DFT results

Formula & Space group & Case & Functional & Remark & Result \\
\hline
(001)-oriented Pt4Sn surface & Imma & film thickness 14.7 Å & r2SCAN & - & electron work function 5.03 eV \\
KInS & Cmcm & - & TM & doubtful: it includes the strain energy of another functional's geometry & heat of formation -0.80 eV per atom \\
RuPS & P2_1/c & - & rSCAN & - & calculated minimum vertical band gap 1.264 eV \\
Zr3S5Se & P1 & bromine incorporated on the selenium sublattice, substitution level 1/4 & rVV10 & doubtful & substitution energy -0.69 eV \\
(100)-oriented Cs2NiH4 surface & I4/mmm & film thickness 15.2 Å & MACE-MPA-0 (machine-learned potential) & - & γ_surf 0.26 J/m^2 \\
LaCu2InGe & P4/nmm & (100) surface, 8.5 Å film & r2SCAN & - & γ_surf 1.25 J/m^2 \\
AgCuGa2Te3Se & P1 & - & HSE06 & - & average bond length from Se to its 4 closest atoms 2.513 Å \\
Ta2WGe6 & C222 & - & LDA & - & mean density of states in a window of roughly ±0.4 eV centred on EF 0.334 states/eV per atom \\
γ2-Mn5Al8 & - & - & HSE06 & - & mean density of states in a window of roughly ±0.4 eV centred on EF 0.404 states/eV per atom; electron spin polarization in an energy window around EF -25.60 %; maximum local spin moment 3.975 μ_B \\
Ba2PdGa2 & - & slab model of the (001) surface, with a thickness of about 11 Å, orientation given in the ordered crystal's own axes & HSE06 & - & mean density of states in a window of roughly ±0.2 eV centred on EF 0.624 states/eV per atom \\
Y2Ga3Al3 & R-3m & - & PBEsol & - & heat of formation -0.51 eV per atom \\
Mg7Sn & I4/mmm & aluminum incorporated on the tin sublattice, substitution level 1/9 & TPSS & - & mean density of states in a window of roughly ±0.4 eV centred on EF 0.394 states/eV per atom \\